{"formula": "T-phase (P4mm) PbTiO3 (001) layer between two grounded Rh (001) contacts", "case": "17 cation planes thick, ending in PbO, fcc Rh strained to fit the film, abrupt single-domain model", "xc": "RPBE on r2SCAN+rVV10 geometries", "remark": "the same calculation in r2SCAN+rVV10 missed its lab check; includes any change in the interface's bonding", "Φ_n(P away from electrode) − Φ_n(P toward electrode) [eV]": 0.24}
{"formula": "wurtzite Al0.67Sc0.33N(0001) capacitor with short-circuited Al(111) electrodes", "case": "8 cation planes thick, ordered alloy with zigzag chains of the rarer cation, fcc Al strained to fit the film, abrupt single-domain model, with 1/3 H added for each outermost cation at its top interface, at the top electrode", "xc": "TASK on r2SCAN+rVV10 geometries", "remark": "the same calculation in r2SCAN+rVV10 missed its lab check; an electrode reconstructed; includes any change in the interface's bonding", "Φ_n(P away from electrode) − Φ_n(P toward electrode) [eV]": 0.05}
{"formula": "zero-bias (short-circuit) wurtzite AlN(0001) capacitor with two SrO-terminated SrVO3(001) contacts", "case": "8 cation planes thick, cubic perovskite SrVO3 strained to fit the film, single domain", "xc": "r2SCAN+rVV10", "remark": "this method missed its lab check; an electrode reconstructed; an interface reacted; sensitive to spin; a band edge is near the Fermi level in r2SCAN+rVV10, so carriers may spill into the film; includes any change in the interface's bonding", "Φ_n(P away from electrode) − Φ_n(P toward electrode) [eV]": 4.42, "thick-film-scaled change in the interfacial barrier E_C − E_F on ferroelectric switching (P away from minus toward the electrode) [eV]": 5.51, "effective screening length λ [angstrom]": 0.180}
{"formula": "RuAl(001)/BaTiO3(001)/RuAl(001) capacitor (P4mm film, Ru-terminated electrodes) under short-circuit boundary conditions", "case": "abrupt interfaces, CsCl-type RuAl strained to match a single-domain, BaO-terminated film of 17 cation planes", "xc": "TASK on r2SCAN+rVV10 geometries", "remark": "the same calculation in r2SCAN+rVV10 missed its lab check; the electrode is strained by up to 5.9%; carriers spilled into the film in r2SCAN+rVV10, so barriers and fields reflect a pinned band edge, not the interface; includes any change in the interface's bonding", "Φ_n(P away from electrode) − Φ_n(P toward electrode) [eV]": 0.23}
{"formula": "T-phase (P4mm) BaTiO3 (001) layer between two grounded Au (001) contacts", "case": "17 cation planes thick, ending in TiO2, fcc Au strained to fit the film, abrupt single-domain model", "xc": "r2SCAN+rVV10", "remark": "this method missed its lab check; sensitive to the k-mesh; carriers spilled into the film in r2SCAN+rVV10, so barriers and fields reflect a pinned band edge, not the interface; includes any change in the interface's bonding", "Φ_n(P away from electrode) − Φ_n(P toward electrode) [eV]": 0.17, "thick-film-scaled change in the interfacial barrier E_C − E_F on ferroelectric switching (P away from minus toward the electrode) [eV]": 0.30, "effective screening length λ [angstrom]": 0.038}
{"formula": "tetragonal-phase (P4mm) BaTiO3(001) with SrO-terminated SrVO3(001) top and bottom contacts shorted together", "case": "TiO2-terminated film of 17 cation planes, cubic perovskite SrVO3 electrodes coherently strained to the film, sharp interfaces, monodomain", "xc": "r2SCAN+rVV10", "remark": "this method missed its lab check; sensitive to spin; carriers spilled into the film in r2SCAN+rVV10, so barriers and fields reflect a pinned band edge, not the interface; includes any change in the interface's bonding", "Φ_n(P away from electrode) − Φ_n(P toward electrode) [eV]": 0.61, "thick-film-scaled change in the interfacial barrier E_C − E_F on ferroelectric switching (P away from minus toward the electrode) [eV]": 0.83, "effective screening length λ [angstrom]": 0.107}
{"formula": "a shorted capacitor of wurtzite Al0.67Sc0.33N (0001) between C-ended TaC(111) electrodes", "case": "8 cation planes thick, ordered alloy with zigzag chains of the rarer cation, rock-salt TaC strained to fit the film, abrupt single-domain model", "xc": "PBEsol with a finer k-mesh on r2SCAN+rVV10 geometries", "remark": "the same calculation in r2SCAN+rVV10 missed its lab check; includes any change in the interface's bonding", "Φ_n(P away from electrode) − Φ_n(P toward electrode) [eV]": -0.39}
{"formula": "orthorhombic (Pca2_1) Hf0.5Zr0.5O2(001) ferroelectric capacitor with Mo(110) electrodes at zero bias", "case": "film: 10 cation layers, ordered alloy, single domain, electrodes: BCC Mo strained to film, interfaces: abrupt, polarization reference: cubic fluorite", "xc": "PBEsol with a finer k-mesh on r2SCAN+rVV10 geometries", "remark": "the same calculation in r2SCAN+rVV10 missed its lab check; includes any change in the interface's bonding", "Φ_n(P away from electrode) − Φ_n(P toward electrode) [eV]": 0.18}
{"formula": "orthorhombic (Pca2_1) ZrO2(001) ferroelectric capacitor with Mo(110) electrodes at zero bias", "case": "8 cation layers thick, bcc Mo strained to match the film, single domain with abrupt interfaces, polarization relative to cubic fluorite", "xc": "r2SCAN+rVV10", "remark": "this method missed its lab check; includes any change in the interface's bonding", "Φ_n(P away from electrode) − Φ_n(P toward electrode) [eV]": 0.20, "thick-film-scaled change in the interfacial barrier E_C − E_F on ferroelectric switching (P away from minus toward the electrode) [eV]": 0.20, "effective screening length λ [angstrom]": 0.017}
{"formula": "tetragonal-phase (P4mm) PbTiO3(001) with SrO-terminated SrIrO3(001) top and bottom contacts shorted together", "case": "TiO2-terminated film of 17 cation planes, cubic perovskite SrIrO3 electrodes coherently strained to the film, sharp interfaces, monodomain", "xc": "RPBE on r2SCAN+rVV10 geometries", "remark": "the same calculation in r2SCAN+rVV10 missed its lab check; carriers spilled into the film in r2SCAN+rVV10, so barriers and fields reflect a pinned band edge, not the interface; includes any change in the interface's bonding", "Φ_n(P away from electrode) − Φ_n(P toward electrode) [eV]": 1.30}
{"formula": "HfN/Al0.67Sc0.33N/HfN stack in short circuit ((0001)-oriented wurtzite film, N-terminated (111) electrodes)", "case": "t_FE = 8 cation layers, ordered alloy (minority-cation zigzag chains), B1-HfN strained to match the FE, single domain, abrupt electrode/FE interfaces", "xc": "RPBE on r2SCAN+rVV10 geometries", "remark": "the same calculation in r2SCAN+rVV10 missed its lab check; an electrode reconstructed; includes any change in the interface's bonding", "Φ_n(P away from electrode) − Φ_n(P toward electrode) [eV]": 0.75}
{"formula": "a shorted capacitor of tetragonal (P4mm) PbZr0.5Ti0.5O3 (001) between O-ended RuO2(101) electrodes", "case": "11 cation planes thick, ending in PbO, ordered alloy, rutile RuO2 strained to fit the film, single domain", "xc": "PBEsol with a finer k-mesh on r2SCAN+rVV10 geometries", "remark": "the same calculation in r2SCAN+rVV10 missed its lab check; the electrode is strained by up to 5.5%; an interface reacted; includes any change in the interface's bonding", "Φ_n(P away from electrode) − Φ_n(P toward electrode) [eV]": 0.74}
{"formula": "TiN/Al0.67Sc0.33N/TiN stack in short circuit ((0001)-oriented wurtzite film, Ti-terminated (111) electrodes)", "case": "8 cation planes thick, ordered alloy with zigzag chains of the rarer cation, at -1% biaxial strain, rock-salt TiN strained to fit the film, abrupt single-domain model", "xc": "PBEsol with a finer k-mesh on r2SCAN+rVV10 geometries", "remark": "the same calculation in r2SCAN+rVV10 missed its lab check; the electrode is strained by up to 6.5%; includes any change in the interface's bonding", "Φ_n(P away from electrode) − Φ_n(P toward electrode) [eV]": -1.02}
{"formula": "a shorted capacitor of polar (Pca21) Hf0.5Zr0.5O2 (001) between W(110) electrodes", "case": "8 cation planes thick, ordered alloy, bcc W strained to fit the film, single domain, polarization counted from cubic fluorite, with Si in place of all the outermost cations at its top interface, at the bottom electrode", "xc": "RPBE on r2SCAN+rVV10 geometries", "remark": "the same calculation in r2SCAN+rVV10 missed its lab check; an interface reacted; includes any change in the interface's bonding", "Φ_n(P away from electrode) − Φ_n(P toward electrode) [eV]": -0.46}
{"formula": "T-phase (P4mm) BaTiO3 (001) layer between two grounded Rh (001) contacts", "case": "17 cation planes thick, ending in TiO2, fcc Rh strained to fit the film, abrupt single-domain model", "xc": "PBEsol with a finer k-mesh on r2SCAN+rVV10 geometries", "remark": "the same calculation in r2SCAN+rVV10 missed its lab check; carriers spilled into the film in r2SCAN+rVV10, so barriers and fields reflect a pinned band edge, not the interface; includes any change in the interface's bonding", "Φ_n(P away from electrode) − Φ_n(P toward electrode) [eV]": 0.46}
{"formula": "a shorted capacitor of tetragonal (P4mm) PbTiO3 (001) between Pt(001) electrodes", "case": "17 cation planes thick, ending in TiO2, fcc Pt strained to fit the film, abrupt single-domain model, with Sn in place of all the outermost cations at its top interface, at the top electrode", "xc": "r2SCAN+rVV10", "remark": "this method missed its lab check; carriers spilled into the film in r2SCAN+rVV10, so barriers and fields reflect a pinned band edge, not the interface; includes any change in the interface's bonding", "Φ_n(P away from electrode) − Φ_n(P toward electrode) [eV]": -1.79, "thick-film-scaled change in the interfacial barrier E_C − E_F on ferroelectric switching (P away from minus toward the electrode) [eV]": -1.66, "effective screening length λ [angstrom]": -0.080}
{"formula": "orthorhombic (Pca2_1) HfO2(001) ferroelectric capacitor with Re(0001) electrodes at zero bias", "case": "8 cation layers thick, hcp Re strained to match the film, abrupt interfaces, single domain, polarization relative to cubic fluorite", "xc": "PBEsol on r2SCAN+rVV10 geometries", "remark": "the same calculation in r2SCAN+rVV10 missed its lab check; the electrode is strained by up to 5.3%; includes any change in the interface's bonding", "Φ_n(P away from electrode) − Φ_n(P toward electrode) [eV]": -0.99}
{"formula": "metal–ferroelectric–metal stack (Pca2_1 Hf0.5Zr0.5O2 (001) film, TaN (001) electrodes, short-circuited)", "case": "8-cation-layer ordered-alloy film, NaCl-type TaN coherently strained to it, single domain, atomically abrupt interfaces, cubic fluorite as the polarization reference", "xc": "RPBE on r2SCAN+rVV10 geometries", "remark": "the same calculation in r2SCAN+rVV10 missed its lab check; the electrode is strained by up to 6.9%; includes any change in the interface's bonding", "Φ_n(P away from electrode) − Φ_n(P toward electrode) [eV]": 0.27}
{"formula": "shorted GaN thin-film capacitor (wurtzite structure, (0001) orientation) with TiB2(0001) electrodes terminated by titanium", "case": "thickness = 8 cation planes, misfit strain applied to the AlB2-type TiB2 electrodes, abrupt interfaces and a single domain assumed", "xc": "r2SCAN+rVV10", "remark": "this method missed its lab check; the electrode is strained by up to 5.2%; carriers spilled into the film in r2SCAN+rVV10, so barriers and fields reflect a pinned band edge, not the interface; includes any change in the interface's bonding", "Φ_n(P away from electrode) − Φ_n(P toward electrode) [eV]": -1.08, "thick-film-scaled change in the interfacial barrier E_C − E_F on ferroelectric switching (P away from minus toward the electrode) [eV]": -1.03, "effective screening length λ [angstrom]": -0.034}
{"formula": "TaN/Al0.75Sc0.25N/TaN stack in short circuit ((0001)-oriented wurtzite film, Ta-terminated (111) electrodes)", "case": "t_FE = 8 cation layers, ordered alloy (minority-cation zigzag chains), B1-TaN strained to match the FE, single domain, abrupt electrode/FE interfaces", "xc": "PBEsol with a finer k-mesh on r2SCAN+rVV10 geometries", "remark": "the same calculation in r2SCAN+rVV10 missed its lab check; an electrode reconstructed; includes any change in the interface's bonding", "Φ_n(P away from electrode) − Φ_n(P toward electrode) [eV]": -0.20}
{"formula": "orthorhombic (Pca2_1) Hf0.5Zr0.5O2(001) ferroelectric capacitor with V(110) electrodes at zero bias", "case": "film: 8 cation layers, ordered alloy, single domain, electrodes: BCC V strained to film, interfaces: abrupt, polarization reference: cubic fluorite", "xc": "PBEsol with a finer k-mesh on r2SCAN+rVV10 geometries", "remark": "the same calculation in r2SCAN+rVV10 missed its lab check; includes any change in the interface's bonding", "Φ_n(P away from electrode) − Φ_n(P toward electrode) [eV]": 0.42}
{"formula": "orthorhombic (Pca2_1) Hf0.5Zr0.5O2(111) ferroelectric capacitor with Ru(0001) electrodes at zero bias", "case": "6 cation planes thick, ordered alloy, hcp Ru strained to fit the film, abrupt single-domain model, polarization counted from cubic fluorite, with Y in place of all the outermost cations and 1/2 O removed for each outermost cation at its top interface, at the top electrode", "xc": "r2SCAN+rVV10", "remark": "this method missed its lab check; includes any change in the interface's bonding", "Φ_n(P away from electrode) − Φ_n(P toward electrode) [eV]": 0.48, "thick-film-scaled change in the interfacial barrier E_C − E_F on ferroelectric switching (P away from minus toward the electrode) [eV]": 0.50, "effective screening length λ [angstrom]": 0.069}
{"formula": "wurtzite GaN(0001) capacitor with short-circuited Pd(111) electrodes", "case": "8 cation layers thick, fcc Pd strained to match the film, abrupt interfaces, single domain", "xc": "PBEsol with a finer k-mesh on r2SCAN+rVV10 geometries", "remark": "the same calculation in r2SCAN+rVV10 missed its lab check; includes any change in the interface's bonding", "Φ_n(P away from electrode) − Φ_n(P toward electrode) [eV]": 0.18}
{"formula": "TiC/Al0.67Sc0.33N/TiC stack in short circuit ((0001)-oriented wurtzite film, Ti-terminated (111) electrodes)", "case": "t_FE = 8 cation layers, ordered alloy (minority-cation zigzag chains), B1-TiC strained to match the FE, single domain, abrupt electrode/FE interfaces", "xc": "r2SCAN+rVV10", "remark": "this method missed its lab check; the electrode is strained by up to 7.1%; a band edge is near the Fermi level in r2SCAN+rVV10, so carriers may spill into the film; includes any change in the interface's bonding", "Φ_n(P away from electrode) − Φ_n(P toward electrode) [eV]": 0.46, "thick-film-scaled change in the interfacial barrier E_C − E_F on ferroelectric switching (P away from minus toward the electrode) [eV]": 0.47, "effective screening length λ [angstrom]": 0.020}